Calculated properties

| crystal | symmetry | functional | enthalpy of formation [eV atom⁻¹] |
|---|---|---|---|
| Y₃CoO₆ | Cmc2₁, orthorhombic | r2SCAN+rVV10 | -3.25 |
| BST50 | I4mm, tetragonal | r2SCAN meta-GGA | -3.42 |
| HgSnF₆ | R-3, rhombohedral | r2SCAN+rVV10 | -2.33 |
| Bi₂Mg₂Te₅ | P-3m1, trigonal | vdW-DF-cx | -0.50 |
| TiNiIr₂ | P4/mmm, tetragonal | r2SCAN meta-GGA | -0.68 |
| Hg₂Cd₂ZnTe₅ | I-4m2, tetragonal | HSE06 hybrid DFT | -0.47 |
| ordered EuIn₁.₅Al₀.₅ | P3m1, trigonal | r2SCAN meta-GGA | -0.57 |
| Li₂LaCu₉ | P4/mbm, tetragonal | r2SCAN meta-GGA | -0.11 |